DFT results

ordered MgS0.2Te0.8 in I-4m2, (100) facet, thickness t = 6.7 Å | HSEsol (remark: doubtful: the cells may differ in a second way, such as a distortion that only some of them made, so their differences needn't come from the stated change) | calculated electronic band gap: 2.9 eV
In2SbBi in I-42d, (110) facet, thickness t = 7.0 Å | HSE06 hybrid DFT | calculated electronic band gap: 0.6 eV
Al2GeTe in I-42d, (110) surface, 10.5 Å film | r2SCAN meta-GGA | calculated electronic band gap: 0.7 eV
ordered Hf0.25Zr0.75Se3 in Cm | r²SCAN+rVV10 | calculated electronic band gap: 0.6 eV
TiMo8 in C2/m, (010) facet, thickness t = 8.8 Å | r²SCAN+SOC | calculated electronic band gap: 0.0 eV
rock salt yttrium antimonide | HSE06 hybrid DFT | calculated electronic band gap: 0.0 eV
LuPb2 in I4/mmm, (100) surface, 7.7 Å film | DFT (PBEsol) | calculated electronic band gap: 0.0 eV
PtAgCu2 in P4/mmm, (110) facet, thickness t = 7.9 Å | HISS | calculated electronic band gap: 0.0 eV
MgCd3S2Se2 in R3m, (11-20) surface, 6.3 Å film | HSE03 | calculated electronic band gap: 2.6 eV
Zr5In3, film with its surfaces parallel to the (110) planes, ~8 Å slab cut parallel to {101} of the tetragonal parent structure, with Sn occupying the outermost In sites | HSE12 | calculated electronic band gap: 0.0 eV
MgYRh4Sb2 in R-3m | HSEsol | calculated electronic band gap: 0.0 eV
MgSbSe2I in C2/m, (100) facet, thickness t = 13.2 Å | HSE06 hybrid DFT | calculated electronic band gap: 1.5 eV
TaNbPt2Si2 in Pmn21 | r2SCAN meta-GGA | calculated electronic band gap: 0.0 eV
ZrTiSn in P4/nmm, (101) facet, thickness t = 10.6 Å | DFT (PBEsol) | calculated electronic band gap: 0.0 eV
Ti2NiAl3 in P63/mmc | r²SCAN+SOC | calculated electronic band gap: 0.0 eV
Sn5Ge3O8 in Pmm2, sheet, 2 layers | TM | calculated electronic band gap: 0.5 eV